Crystal & Symmetry & Case & Method & Remark & Result \\
\hline
CuAl3 & C2/m & (010) surface, 7.0 Å film & GGA-PBEsol & - & density of states within about 0.2 eV of the Fermi level 0.413 states/eV per atom \\
tetragonal Fe2CoMn & #123 & - & GGA-PBEsol & - & density of states within about 0.2 eV of the Fermi level 1.094 states/eV per atom; spin polarisation near the Fermi level 9.87 %; largest spin moment on one atom 2.303 μB \\
hexagonal Ag3In(11-20) slab & #187 & thickness t = 9.2 Å & revPBE & - & density of states within about 0.2 eV of the Fermi level 0.350 states/eV per atom \\
orthorhombic MnCo2Ni & #25 & - & r2SCAN+rVV10 & - & density of states within about 0.2 eV of the Fermi level 0.806 states/eV per atom; mean Fermi velocity 3.005 10⁵ m/s; spin polarisation near the Fermi level -63.60 %; largest spin moment on one atom 3.381 μB \\
CoNiGeSi3 & - & (11-20) film, about 8 Å thick, with Pt for the outermost Co & r²SCAN & - & density of states within about 0.2 eV of the Fermi level 0.152 states/eV per atom \\
anti-CdI2-type Ti2O & #164 & - & LDA & - & density of states within about 0.2 eV of the Fermi level 0.370 states/eV per atom; mean Fermi velocity 3.670 10⁵ m/s \\
RuFe & Pm-3m & (110) surface, 6.3 Å film & GGA-PBE & - & density of states within about 0.2 eV of the Fermi level 1.384 states/eV per atom; spin polarisation near the Fermi level 6.18 %; largest spin moment on one atom 2.842 μB \\
Hf & Fm-3m & (110) surface, 14.0 Å film & GGA-PBEsol & - & density of states within about 0.2 eV of the Fermi level 1.382 states/eV per atom \\
Co2PtSi6 & P-3m1 & (10-10) surface, 9.9 Å film & r²SCAN & doubtful & density of states within about 0.2 eV of the Fermi level 0.383 states/eV per atom \\
ReMoS2Se2 & C2/m & sheet, 1 layer & optB86b-vdW & - & density of states within about 0.2 eV of the Fermi level 0.482 states/eV per atom \\
monoclinic SrCaN(110) slab & #10 & thickness t = 9.5 Å & r²SCAN & - & density of states within about 0.2 eV of the Fermi level 0.415 states/eV per atom \\
Ca3Cu2O4Cl2 & I4/mmm & (101) surface, 7.6 Å film & r²SCAN & - & density of states within about 0.2 eV of the Fermi level 0.367 states/eV per atom \\